formula, space group, method, result
(NH4)2S2O8, P21/c, r2SCAN+rVV10, root-mean-square displacement of N along one axis at 298 K 0.148 Å; root-mean-square displacement of H along one axis at 298 K 0.244 Å; root-mean-square displacement of S along one axis at 298 K 0.125 Å; root-mean-square displacement of O along one axis at 298 K 0.159 Å
CoScB₄, Pbam, r²SCAN, root-mean-square displacement of Sc along one axis at 298 K 0.058 Å; root-mean-square displacement of Co along one axis at 298 K 0.052 Å; root-mean-square displacement of B along one axis at 298 K 0.061 Å
AgInTe2, I-42d, r2SCAN+rVV10, root-mean-square displacement of Ag along one axis at 298 K 0.186 Å; root-mean-square displacement of In along one axis at 298 K 0.138 Å; root-mean-square displacement of Te along one axis at 298 K 0.138 Å
Al₅Co₄Fe, P4/mmm, r²SCAN, root-mean-square displacement of Fe along one axis at 298 K 0.064 Å; root-mean-square displacement of Co along one axis at 298 K 0.058 Å; root-mean-square displacement of Al along one axis at 298 K 0.063 Å
HfAl4C4, P-3m1, r²SCAN, root-mean-square displacement of Hf along one axis at 298 K 0.053 Å; root-mean-square displacement of Al along one axis at 298 K 0.063 Å; root-mean-square displacement of C along one axis at 298 K 0.062 Å
InGeSbO6, P42nm, r²SCAN, root-mean-square displacement of In along one axis at 298 K 0.060 Å; root-mean-square displacement of Ge along one axis at 298 K 0.055 Å; root-mean-square displacement of Sb along one axis at 298 K 0.050 Å; root-mean-square displacement of O along one axis at 298 K 0.072 Å
zircon-type ScAsO₄, -, r²SCAN, root-mean-square displacement of Sc along one axis at 298 K 0.066 Å; root-mean-square displacement of As along one axis at 298 K 0.059 Å; root-mean-square displacement of O along one axis at 298 K 0.086 Å
ordered Sc₀.₁₂₅Al₀.₈₇₅N, Cm, r²SCAN, root-mean-square displacement of Sc along one axis at 298 K 0.059 Å; root-mean-square displacement of Al along one axis at 298 K 0.058 Å; root-mean-square displacement of N along one axis at 298 K 0.061 Å
stannite-type ZnCu₂SiTe₄, -, r2SCAN+rVV10, root-mean-square displacement of Cu along one axis at 298 K 0.124 Å; root-mean-square displacement of Zn along one axis at 298 K 0.120 Å; root-mean-square displacement of Si along one axis at 298 K 0.097 Å; root-mean-square displacement of Te along one axis at 298 K 0.100 Å
Ti4Ni2O, Fd-3m, r²SCAN, root-mean-square displacement of Ti along one axis at 298 K 0.066 Å; root-mean-square displacement of Ni along one axis at 298 K 0.073 Å; root-mean-square displacement of O along one axis at 298 K 0.065 Å
ScSe₂, C2/m, r²SCAN, root-mean-square displacement of Sc along one axis at 298 K 0.093 Å; root-mean-square displacement of Se along one axis at 298 K 0.092 Å
Ca₅Ge₃, I4/mcm, r²SCAN, root-mean-square displacement of Ca along one axis at 298 K 0.113 Å; root-mean-square displacement of Ge along one axis at 298 K 0.100 Å
CoYGe₂, Cmcm, r²SCAN, root-mean-square displacement of Y along one axis at 298 K 0.083 Å; root-mean-square displacement of Co along one axis at 298 K 0.081 Å; root-mean-square displacement of Ge along one axis at 298 K 0.085 Å
IrFe₁₅, Pm3̄m, r²SCAN, root-mean-square displacement of Fe along one axis at 298 K 0.070 Å; root-mean-square displacement of Ir along one axis at 298 K 0.060 Å
CuMgZn2Se4, I-42m, r²SCAN, root-mean-square displacement of Cu along one axis at 298 K 0.123 Å; root-mean-square displacement of Mg along one axis at 298 K 0.126 Å; root-mean-square displacement of Zn along one axis at 298 K 0.123 Å; root-mean-square displacement of Se along one axis at 298 K 0.110 Å
NaMgAs, P4/nmm, r²SCAN, root-mean-square displacement of Na along one axis at 298 K 0.177 Å; root-mean-square displacement of Mg along one axis at 298 K 0.104 Å; root-mean-square displacement of As along one axis at 298 K 0.099 Å